First-principles data

| compound | space group | system | method | remark | result |
|---|---|---|---|---|---|
| InYSe2 | No. 160 | - | MACE-MPA-0 (machine-learned potential) | without LO-TO splitting | top zone-centre optical mode 196 cm^-1 |
| Al3RuNb2 | No. 194 | - | DFT (r2SCAN) | - | Voigt–Reuss–Hill shear modulus 99.83 GPa; aggregate Young's modulus Y (VRH) 252.5 GPa; single-crystal elastic constant C11 299.6 GPa; single-crystal elastic constant C12 102.8 GPa; single-crystal elastic constant C13 128.6 GPa; single-crystal elastic constant C33 291.6 GPa |
| ordered SrAu2In0.5Ga1.5 | No. 115 | neutral gold interstitial (Au_i), 30 atoms per supercell | hybrid DFT (HSE06) | - | density of electronic states g(E) within roughly 0.4 eV on either side of the Fermi level 0.347 states/eV per atom |
| KCl2 | No. 12 | (010) face, 6.5-Å-thick slab | TPSS | - | ionization potential (IP) 5.7 eV |
| BiF2Cl | Cmcm | (001) surface, 14.3 Å film | vdW-DF3-opt1 | - | ionization potential (IP) 8.2 eV |
| InBaTeO6 | No. 149 | (11-20) face, 10.9-Å-thick slab | DFT (LDA) | - | calculated band-gap energy 0.0 eV |
| SiO2 | P6322 | Li substituting for Si, 1 in 12 | DFT (PBEsol) | - | net spin magnetic moment per cell 3 μ_B; highest spin moment of any atom 0.494 μ_B |
| CdPbO3 | R-3 | P substituting for O, 1 in 18 | DFT (r2SCAN) | - | cell parameter a 5.727 Å; lattice parameter c 15.38 Å; average distance from the dopant site to its 4 nearest neighbors 2.629 Å; ΔV/V (per-atom volumes) 4.325 % |
| Ni3Fe2Mn | No. 38 | (110) face, 4.9-Å-thick slab | BLYP | - | calculated band-gap energy 0.0 eV |
| Cu4Pd8La | No. 12 | neutral antisite palladium on the copper sublattice (Pd_Cu), 26 atoms per supercell | hybrid DFT (HSE06) | - | density of electronic states g(E) within roughly 0.4 eV on either side of the Fermi level 0.389 states/eV per atom |
| In3Y10Te3 | No. 189 | neutral missing indium atom (v_In), vs. pure elements, 32 atoms/cell | DFT (LDA) | doubtful: it includes the strain energy of another functional's geometry | E_form 3.2 eV |
| Na3GaI4 | I4/mmm | neutral Ga-on-Na antisite (site 1 of 2), 32-atom cell, from the pure elements | DFT (r2SCAN) | - | E_form 2.4 eV |
| HfTiMo2N2 | Pm | - | MS-B86bl | - | density of electronic states g(E) within roughly 0.4 eV on either side of the Fermi level 0.439 states/eV per atom |
| Pb7MgS8 | No. 12 | - | PET-OMAD-S (machine-learned potential) | - | volume 25 A^3/atom |
| FeSr2O3 | No. 71 | (001) face, 12.4-Å-thick slab | MVS | - | density of electronic states g(E) within roughly 0.2 eV on either side of the Fermi level 0.181 states/eV per atom; spin polarization near the Fermi level -14.39 %; highest spin moment of any atom 3.674 μ_B |
| Co2Y5Si | No. 69 | substitutional zinc impurity at the cobalt site (Zn_Co) (site 1 of 2), 1/8 substitution | MS-B86bl | doubtful: it includes the strain energy of another functional's geometry | substitution energy -0.5 eV |
| ordered AlP0.6As0.2Sb0.2 | No. 160 | substitutional sulfur impurity at the arsenic site (S_As), 1/4 substitution | vdW-DF-cx | - | calculated E_LUMO − E_HOMO 0.000 eV |
| Ca2RuIr3Si4 | P-4m2 | La substituting for Ca, 1 in 8 | hybrid DFT (HSE06) | - | substitution energy -1.0 eV |
| Cs2NbSeCl5 | I4mm | (100) surface, 7.3 Å film | hybrid DFT (HSE06) | - | average nearest-neighbour interatomic distance 2.655 Å; extent of the slab's atomic coordinates along the surface normal 6.945 Å; minimum nearest-neighbour distance 2.313 Å |
| GeCr2VSe2S4 | No. 1 | - | hybrid DFT (HSE06) | - | calculated band-gap energy 0.0 eV |
| ZnRhMg | No. 107 | - | HSEsol | - | density of electronic states g(E) within roughly 0.4 eV on either side of the Fermi level 0.214 states/eV per atom |
| Pt7Nb | No. 69 | - | DFT (PBEsol) | - | volume 15 A^3/atom |
| Cu5Ge | No. 155 | neutral missing germanium atom (v_Ge), 24 atoms per supercell | SG4 | - | density of electronic states g(E) within roughly 0.4 eV on either side of the Fermi level 0.308 states/eV per atom |
| Sn2CaBr6 | No. 12 | free-standing 2D crystal, layer count 1 | rVV10 | - | ionization potential (IP) 6.7 eV |